Q: What does DFT (r2SCAN) give for Sn substituting for In (next to 1 In and 3 S) in In3GaTeS3 in Pm (16.7% Sn) (remark: doubtful)?
A: The lattice constant a is 4.495 Å and the mean distance from the doped site to its 4 nearest neighbours is 2.645 Å.

Task: estimate the HLE17 result for neutral interstitial O (O_i) in C4GaTi8 in No. 87 (26 atoms per supercell).
Answer: density of states within about 0.4 eV of the Fermi level 0.662 states/eV per atom

Task: estimate the hybrid DFT (HSE06) result for BiCo4In4SbSn2 in No. 6.
Answer: computed band gap 0.00 eV

Task: estimate the SevenNet-0 (machine-learned potential) result for SrLiAgO2 in P-4m2.
Answer: elastic constant C11 93.01 GPa, elastic constant C12 33.15 GPa, elastic constant C13 55.17 GPa, elastic constant C33 166.0 GPa, elastic constant C44 -8.19 GPa and highest zone-centre vibration of the computed cell 656.1 cm⁻¹

Q: What does optB88-vdW give for Ag2Cu2Ru3 in No. 2?
A: The density of states within about 0.4 eV of the Fermi level is 0.890 states/eV per atom.

Task: estimate the BEEF-vdW result for Ni2SnU2 (100) in No. 127 (t_film = 10.0 Å) (remark: doubtful: it includes the strain energy of another functional's geometry).
Answer: surface energy 1.67 J/m2

Q: What does hybrid DFT (HSE06) give for CrN5Ti4 (110) in No. 139 (t_film = 8.4 Å) (remark: not the ground state)?
A: The density of states within about 0.2 eV of the Fermi level is 0.224 states/eV per atom, the spin polarisation near the Fermi level is -34.27 % and the largest spin moment on one atom is 3.174 μB.

Task: estimate the r2SCAN+D3(BJ)-ATM+SOC result for MnP-type TeZr (110) (t_film = 6.7 Å) (remark: doubtful: the cells may differ in a second way, such as a distortion that only some of them made, so their differences needn't come from the stated change).
Answer: work function 3.69 eV

Q: What does hybrid DFT (HSE06) give for IO6RhSr (11-20) in No. 149 (t_film = 10.4 Å)?
A: The computed band gap is 2.51 eV.

Q: What does MS-B86bl give for a neutral Pd interstitial in BaPt4Pd8 in C2/m (26-atom cell)?
A: The density of states within about 0.4 eV of the Fermi level is 1.069 states/eV per atom.

Task: estimate the AM05 result for Au substituting for Cu (next to 4 Cr and 8 Pt) in CrPt4Cu3 in C2/m (1 in 12).
Answer: density of states within about 0.4 eV of the Fermi level 0.751 states/eV per atom, net spin moment of the cell 11.23 μB and largest spin moment on one atom 2.466 μB

Q: What does DFT-LDA give for I2S2Zr in No. 2?
A: The computed band gap is 1.14 eV.